Calculated properties

HSE run on Ag2CdSiTe4 in I-42m, no. 121 finished: theoretical minimum direct band gap = 1.11 eV
r²SCAN run on intermetallic Pd3Al in Pm-3m, no. 221 finished: magnetic moment = 0.00 μ_B/atom
r²SCAN run on Br3La3P(310) slab in I4132, no. 214 finished: surface energy per unit area = 0.51 J/m^2
r²SCAN run on Sc3Ti5N8 (scandium titanium nitride) in R-3m, no. 166 finished: E_f = -2.03 eV atom⁻¹
r2SCAN+rVV10 run on BiSbTe3(0001) slab in R3m, no. 160 finished: semilocal EA = 4.43 eV, depth of the valence band maximum below the vacuum level in semilocal DFT = 4.92 eV
r²SCAN run on In8Mo12O47 (indium molybdenum oxide) in P1, no. 1 finished: mean atomic volume = 18.2 A^3/atom
the study of a defect (r2SCAN, along one configuration coordinate) run on Be2Si2As3P in C2, Sn on As's site finished: full width at half-maximum (FWHM) of the defect-related PL band at 300 K = 0.21 eV, total Huang-Rhys (HR) factor of the defect centre = 2.4
r²SCAN run on calcite-type GaBO3 in R-3c finished: magnetic moment = 0.00 μ_B/atom
r²SCAN run on intermetallic FeAl5 in I4/mcm, no. 140 finished: bulk elastic modulus = 96 GPa
HSE run on SrMn4O8 (strontium manganese oxide) in C2/m, no. 12 finished: theoretical Eg = 2.60 eV
r2SCAN+rVV10 run on intermetallic La4Mg3In in R-3m, no. 166 finished: mass density = 5.01 g/cm³, energy relative to competing phases = 19 meV/atom, E_coh per atom = 3.38 eV atom⁻¹, total DOS at the Fermi energy = 1.11 per eV per atom
r²SCAN run on NaAgIn2Se4 (sodium silver indium selenide) in I-4, no. 82 finished: mass density = 4.79 g/cm³, energy relative to competing phases = 14 meV/atom, E_coh per atom = 3.12 eV atom⁻¹